Simulation summary

MgCl2 (10-14) surface, reaction Mg(NMe3)2* + 2 Cl* → Mg vacancy + MgCl2(NMe3)2(g) at a top Mg atom (originally bonded to 5 Cl), periodic surface cell, 1.56 nm² in area | r2SCAN+rVV10 (remark: not checked against measurements; a state may be metastable) | desorption energy (E_des) of the etch product: 2.04 eV